Simulation summary

formula  symmetry  system  theory  wavenumber below which modes carry 50% of the heat in a polycrystal with 100 nm grains [cm-1]  wavenumber below which modes carry 90% of the heat in a polycrystal with 100 nm grains [cm-1]
In2Se5  I4/m, tetragonal  at 300 K  r2SCAN+rVV10  40  110
La2MnO6  C2/c, monoclinic  at 300 K  r2SCAN+U  68  315
Cu3CrS4  P-43m, cubic  at 600 K  DFT-r2SCAN  50  80
Cr3Se3S  Cm, monoclinic  at 600 K  DFT-r2SCAN  72  137